Simulation summary

HSE06 ΔSCF on r2SCAN+rVV10 geometries run on bare Ge(100), with buckled dimers (p(2×2)), S atom (bonded to H and C, and to Ge of the surface) of intact adsorbed BuSH, coverage 0.78 per nm² (remark: not checked against measurements; less sure, as electrons probably drifted into a level that the hole pulls down) finished: core-level S 2p3/2 binding-energy shift (relative to S bonded to H and C in gaseous BuSH) = -0.06 eV
PBEsol ΔSCF on r2SCAN+rVV10 geometries run on clean Ti(0001), S atom (in C2H5S; bonded to C, and to 4 Ti of the surface) of reacted EtSH (split into C2H5S (on Ti) and H (on Ti)), adsorption density 0.84 nm⁻² (remark: not checked against measurements; other products may be lower) finished: core-level S 2p3/2 binding-energy shift (relative to S bonded to H and C in gaseous EtSH, after adding the adsorbate-free surface's work function) = -1.92 eV